Computed values

Zr4TiN5 in I4/m, (110) surface, 15.1 Å film by HSE03 -> average DOS within approximately ±0.2 eV of the Fermi level 0.347 states/eV per atom
Zr4TiIn3 in I4/mmm, (100) surface plane, 10.8 Å film by DFT-HSE06 -> average DOS within approximately ±0.2 eV of the Fermi level 0.695 states/eV per atom
FeRh4 in I4/mmm, (101) surface plane, 7.9 Å film by BEEF-vdW (remark: not the ground state) -> average DOS within approximately ±0.2 eV of the Fermi level 1.600 states/eV per atom, spin polarisation of the electronic states near the Fermi level -0.01 %, largest single-site spin moment (m_max) 2.985 Bohr magnetons
D024 ZrPt3, (0001) surface plane, 16.2 Å film by r2SCAN+D3(BJ)+SOC -> average DOS within approximately ±0.2 eV of the Fermi level 0.385 states/eV per atom
Li2CdTl in F-43m, (110) surface plane, 9.5 Å film by r2SCAN+D4 -> average DOS within approximately ±0.2 eV of the Fermi level 0.384 states/eV per atom
SrLa2Cu6 in P6/mmm, (10-10) surface plane, 12.8 Å film by DFT-HSE06 -> average DOS within approximately ±0.2 eV of the Fermi level 0.627 states/eV per atom
half-Heusler MnRhSb, (110) surface plane, 8.5 Å film by WC -> average DOS within approximately ±0.2 eV of the Fermi level 0.698 states/eV per atom, spin polarisation of the electronic states near the Fermi level -1.41 %, largest single-site spin moment (m_max) 3.841 Bohr magnetons
SrMgAu in Pnma, (010) surface plane, 6.7 Å film by DFT-r2SCAN -> average DOS within approximately ±0.2 eV of the Fermi level 0.642 states/eV per atom
MgZrPtAg in F-43m, (110) surface plane, 4.6 Å film by DFT-r2SCAN -> average DOS within approximately ±0.2 eV of the Fermi level 0.813 states/eV per atom
AlB2, thin film exposing the (11-20) face, about 8 Å thick, with Cd for the outermost Al by DFT-PBEsol -> average DOS within approximately ±0.2 eV of the Fermi level 0.230 states/eV per atom
TiV6Mn2 in C2/m, (100) surface plane, 4.4 Å film by DFT-r2SCAN (remark: doubtful) -> average DOS within approximately ±0.2 eV of the Fermi level 0.877 states/eV per atom, spin polarisation of the electronic states near the Fermi level 1.11 %, largest single-site spin moment (m_max) 3.994 Bohr magnetons
ZrNiAuAl in P-3m1 by DFT (LDA) -> average DOS within approximately ±0.2 eV of the Fermi level 0.499 states/eV per atom